PET-OMat-S (machine-learned potential) run on ScZrCo2In (space group No. 65) finished: volume = 17 Å³/atom